DFT results

Crystal, Symmetry, Functional, Volume [Å³ per atom]
trigonal Mo2Ge, No. 164, LDA, 15